compound & space group & theory & net magnetic moment [μB per atom] \\
\hline
MgInBiH & P4/nmm & r2SCAN & 0.0 \\
SrZnPH & P3m1 & r2SCAN & 0.0 \\